Q: What does PBEsol (partly with r²SCAN force constants) + T-matrix and Boltzmann transport give for W on Al's site in alpha-Al2O3 (space group R-3c) (neutral, 3 unpaired electrons, 1e20 defects/cm³, averaged over directions) (remark: the same calculation in r2SCAN missed its lab check; leaves out scattering by the defect's spin or reorientation; may not be converged in the phonon mesh)?
A: The LTC at 300 K with the defect modelled solely by its mass difference ΔM is 26.0 W/(m·K) and the LTC at 300 K with the defect modelled solely by changes in interatomic force constants is 32.3 W/(m·K).

Q: What does rev-vdW-DF2 give for CH2CHCH2 adsorbed on Mo(110) with an O precoverage of 10.7 nm⁻² (supercell area of 1.12 nm²) (remark: this method missed its lab check on clean surfaces; the layer rearranges into a higher form than its reference, and a lower one may exist; the layer has a lower arrangement that the search missed)?
A: The formation energy w.r.t. CH4(g) + H2(g) is 1.80 eV and the ΔΔE_ads vs. clean surface (positive = weaker binding) is 0.69 eV.

Task: estimate the HSE06 on r²SCAN+rVV10 geometries result for P21/c Hf0.5Zr0.5O2 with 3.12% of the cations replaced by Mg, charge-balanced by O vacancies at 1.56% site concentration (film constrained in plane to the (001) net of the polar phase, biaxially strained by -2%, own lowest-energy orientation, alloy modeled by one Zr16Hf15MgO63 SQS) (remark: not checked against measurements).
Answer: calculated band gap E_g (counting any defect levels) 5.4 eV

Task: estimate the ωB97X-D3(BJ) result for the reactant complex of the gas-phase reaction HfCpCl3 + Si(NH2)(OSiH3)3 → Hf(NH2)CpCl2 + SiCl(OSiH3)3 (singlet; second reactant: a molecular model of an amino group on oxide; surface modeled: silicon oxynitride).
Answer: entropy change from the isolated reactants at 298 K and 1 bar -268.9 J/(mol K), Hf–O distance for the extra bond between the two reactants 2.37 angstrom, Hf-O MBO (additional reactant–reactant bond) 0.24 and sum of Hirshfeld charges on the atoms of the first reactant -0.16 e

Task: estimate the HSE06-D3//r²SCAN+rVV10 result for HF over fluorinated c-Y2O3(111) (bixbyite, 3.1 F_br per nm²) (coverage 0.52 per nm², reacted: split into F (on Y) and H (on O), 1 F-H bond opened) (remark: not checked against measurements; other products may be lower).
Answer: energy of reactive adsorption from the gas phase, negative for exothermic adsorption -2.33 eV

Task: estimate the HISS result for O-vacancy defect near the interface of an amorphous HfO2 film on amorphous InGaZnO4 (1.1 Å into the amorphous HfO2 from interface 1, total charge +1, reaction: H in the O vacancy → the vacancy + H on a nearby anion) (remark: one path at one site in one model; an end point may not be fully relaxed; may include a change elsewhere in the stack; not checked against measurements).
Answer: ΔE‡ (forward) 2.87 eV

Q: What does HSE06 on r²SCAN+rVV10 geometries give for a substrate-free HfO2 film 6 cation layers thick, cut parallel to the (001) plane of the monoclinic P21/c crystal (HF adsorbed on both faces, 1 per 26 Å² on each) (remark: this method missed its lab check; sensitive to the arrangement of H; the k-mesh can miss a band edge)?
A: The E_vac − E_VBM(bulk) averaged over both surfaces is 8.62 eV.

Task: estimate the PBEsol result for the Σ27 (115)[1-10] symmetric tilt grain boundary in bcc W (remark: the same calculation in r2SCAN missed its lab check).
Answer: σ_GB (grain boundary energy) 2.803 J/m²

Q: What does scalar-relativistic r²SCAN give for an isolated pair of neutral Zr and Te atoms (lowest electronic state found, the interaction energy over the bare nuclei's repulsion) (remark: not checked against measurements; r2SCAN's free Zr atom has a configuration that isn't the lowest in CCSD(T))?
A: The screening function at an interatomic distance of 1.8 Å is 0.000509, the screening function at an interatomic distance of 2 Å is 5.19e-05, the screening function at an interatomic distance of 2.2 Å is -0.000201 and the screening function at an interatomic distance of 2.4 Å is -0.000324.

Task: estimate the LDA result for Al0.67Sc0.33N:Ga (8.33 cat%), layered hexagonal structure with the layers fixed flat (epitaxial constraint: wurtzite-phase (0001), biaxial strain -1%, single quasirandom configuration, Al28Sc16Ga4N48) (remark: not checked against measurements).
Answer: lattice parameter a 3.215 angstrom and cell length c 4.493 angstrom

Q: What does scalar-relativistic r²SCAN give for an isolated neutral He–F atom pair (lowest electronic state identified)?
A: The highest occupied molecular orbital energy at a separation of 0.05 Å is -2.99 eV, the highest occupied molecular orbital energy at a separation of 0.07 Å is -2.93 eV, the highest occupied molecular orbital energy at a separation of 0.1 Å is -2.87 eV, the highest occupied molecular orbital energy at a separation of 0.125 Å is -2.83 eV, the highest occupied molecular orbital energy at a separation of 0.15 Å is -2.81 eV and the highest occupied molecular orbital energy at a separation of 0.2 Å is -2.84 eV.

Task: estimate the transition-state theory on rev-vdW-DF2//r²SCAN+rVV10 result for the reaction Si2H6(g) → Si2H5* + H* (dissociative adsorption) at the two atoms of the upper terrace's last dimer (bare Si and bare Si) on Si(001)-(2×1) with SB steps having rebonded edges and H passivation away from the reaction site (4.73 nm² supercell) (remark: r2SCAN+rVV10 missed its lab check on barriers; a bare dimer is flat rather than buckled in some state).
Answer: common logarithm of the barrier-crossing frequency per free site, in s⁻¹, from the gas at 1 Torr and 400 °C 2.5, common logarithm of the barrier-crossing frequency per free site, in s⁻¹, from the gas at 1 Torr and 600 °C 2.3, common logarithm of the barrier-crossing frequency per free site, in s⁻¹, from the gas at 1 Torr and 800 °C 2.2, common logarithm of the barrier-crossing frequency per free site, in s⁻¹, from the gas at 1 Torr and 1000 °C 2.2, log₁₀ of the first-order rate constant for reaction from the adsorbed state, in s⁻¹, at 400 °C 9.9 and log₁₀ of the first-order rate constant for reaction from the adsorbed state, in s⁻¹, at 600 °C 10.2

Q: What does harmonic transition-state theory on rev-vdW-DF2 give for the reaction HCHO* → HCO* + H* on Ir(111) precovered with 1.9 (MeCp) per nm² (1.61 nm² cell) (remark: this method missed its lab check on clean surfaces' barriers; the saddle is mainly another motion than the bond's breaking)?
A: The log10(k_f/s⁻¹) at 200 °C is 11.7, the log10(k_f/s⁻¹) at 300 °C is 11.9, the log10(k_f/s⁻¹) at 400 °C is 12.0 and the log10 of the reverse rate constant in s⁻¹ at 300 °C, per site at unit coverages is 5.9.

Task: estimate the transition-state theory on rev-vdW-DF2//r²SCAN+rVV10 result for the reaction Ru(C6H6)(chd) → C12H13Ru* + H* (by C-H scission; Ru(C6H6)(chd) = (benzene)(1,3-cyclohexadiene)ruthenium) at a full inhibitor layer of butanethiol (bound by BuSH → C4H9S* + ½ H2; 5.7 per nm²) on bare Ru(0001) (1.57 nm² cell, gas at 10 Pa) (remark: not checked against measurements; a surface atom is drawn up, over an unknown barrier; from a constrained structure, not a true saddle; the final products' energy is unknown; with estimated vibrations).
Answer: log10(r_net / s⁻¹) per site at 150 °C, competing reactions neglected -83.6, log10(r_net / s⁻¹) per site at 250 °C, competing reactions neglected -67.9 and log10(r_net / s⁻¹) per site at 350 °C, competing reactions neglected -57.2

Task: estimate the CCSD(T)//PBE0-D3(BJ) result for the gas-phase reaction MoOCl4 → MoOCl3 + Cl.
Answer: bond dissociation energy at 298 K (as an enthalpy) 191.9 kJ/mol

Task: estimate the DD-PBE0 on HSE06 geometries result for the point defect Cu_Zn in ZnO (charge 0, spin 1/2, about Cs symmetry, nucleus: Cu with 4 O at 1.89 to 2.01 Å, part of the defect and with the most spin) (remark: transition-metal guests' couplings missed their lab check; its structure isn't quite that of the measured centre; the orbital term is left out, and may be large).
Answer: axial hyperfine parameter b of copper-63 (A∥ = a_iso + 2b) 301 MHz

Q: What does HSE06 give for interstitial H in amorphous In-Ga-Zn oxide (In:Ga:Zn = 1:3:6) (mean over samples) (remark: a learned potential made the glass; the activation energy is too high, to judge by measurements)?
A: The migration energy for long-range transport measured from the global-minimum site, charge state +1 is 1.24 eV.

Q: What does r²SCAN-D4/SMD//B3LYP-D4 with no outer waters and a literature proton hydration energy give for the deprotonation of [GeF2(OH)2(H2O)2] in water to give [GeF2(OH)3]⁻, H2O and H⁺ (remark: the same calculation in ωB97M-V/SMD missed its lab check; the method's mean absolute error on like measurements is 4.0 log units)?
A: The pK_a at 25 °C is -4.2.

Task: estimate the ωB97M-V//ωB97X-D3(BJ) result for gaseous RhCp(chd)⁻ (rearranged, anion of: (1,3-cyclohexadiene)(cyclopentadienyl)rhodium) (remark: the ion is at best metastable).
Answer: ground state multiplicity M 2

Task: estimate the r²SCAN+rVV10 result for Ti(OiPr)4 adsorbed on Ge(100)-(2×1), with one H on each dimer atom (non-dissociative adsorption, θ = 0.39 nm⁻²).
Answer: deformation energy of the substrate 0.01 eV, adsorbate deformation energy 0.02 eV, interaction energy of the deformed adsorbate and surface -0.77 eV and nonlocal correlation contribution to the adsorption energy (dispersion) -0.59 eV

Q: What does HISS give for the point defect Li_Ga in GaN (total magnetic moment 3 μB for q = +1 and 2 μB for q = 0) (remark: the same atoms are lower as another defect; the spin is unsure)?
A: The total mass-weighted distortion ΔQ (+1/0) is 1.93 amu^½ Å and the maximum ionic displacement between the +1 and 0 charge states is 0.16 angstrom.

Q: What does PBE0-D3(BJ) give for the gas-phase reaction SiH2Me2 + HF → SiHMe2F + H2 (remark: not checked against measurements; the barrier from the reactants' complex may be much higher)?
A: The one-step barrier height in enthalpy at 298 K with respect to the free reactants is 108.0 kJ/mol and the entropy of activation at 298 K and 1 bar (elementary step, from separated reactants) is -133 J/(mol K).

Task: estimate the r²SCAN+rVV10 result for Os/Os(0001), single adatom at an A-type step (remark: this method missed its lab check on metal adatoms).
Answer: E_ads(step foot) relative to the gas-phase atom (negative = exothermic) -8.224 eV

Q: What does rev-vdW-DF2 give for the dissociation of BOC(CF3)(CHC(CF3)(O))* into hfac* and B* on Cu(111) (hfac: hexafluoroacetylacetonate) (remark: not checked against measurements)?
A: The reaction energy with each species adsorbed separately is 1.70 eV.